Compound & Space group & System & Theory & Result \\
\hline
Hf2SnSe6 & Immm & - & GGA-PBE & volume per atom 25 Å^3/atom \\
Ru$_{9}$Rh & P$\bar{6}$m2, hexagonal & biaxial ε$_{∥}$ = -1%, (0001) plane & LAK & DOS near E$_{F}$ (about ±0.2 eV) 0.808 states/eV per atom \\
Tl$_{3}$SbTe$_{3}$ & R3m, rhombohedral & - & WC & ΔE$_{f}$ -0.1 eV atom⁻¹ \\
SnSiC2 & P-4m2 & +0.5% biaxial strain in the (100) plane & HSE06@PBE & theoretical lowest direct bandgap 2.813 eV \\